First-principles data

[DFT-r2SCAN] Mn2Co3Al in P-3m1: maximum magnetic moment on an individual atom = 2.99 μB, magnetic polarization J = 1.38 T, absolute spin polarisation at the Fermi level = 76 %, energetic preference for ferromagnetism over the lowest-lying alternative ordering = 6 meV per magnetic atom
[DFT-r2SCAN] U4Ni2C5 in Pmmm: maximum magnetic moment on an individual atom = 1.66 μB, magnetic polarization J = 0.00 T, absolute spin polarisation at the Fermi level = 0.00 %